Crystal	System	Theory	Remark	Result
GaN:Ge (P6_3mc, N_Ge = 6.1×10²⁰ cm⁻³, substitutional on 1.39% of the Ga sublattice)	periodic array of neutral dopants, at the undoped r2SCAN lattice	r²SCAN	the same calculation in HSE06 missed its lab check	SOC-induced change in the optical effective mass (undoped host, rigid-band approximation, same electron concentration) 0.0 %
cobalt cluster (n = 4) on a graphene support	lowest form found, unreacted with the surface	GGA-PBEsol	the same calculation in r2SCAN+rVV10 missed its lab check	Eb/n relative to isolated adatoms (positive = attractive) 1.38 eV; adatom detachment energy (one atom, final state an isolated adatom) 2.08 eV; formation energy per atom relative to the bulk metal 2.68 eV; E_bind per atom, free-atom reference (positive = stable) 3.14 eV; reaction energy for dissociation into adsorbed fragments of 2 and 2 atoms 2.91 eV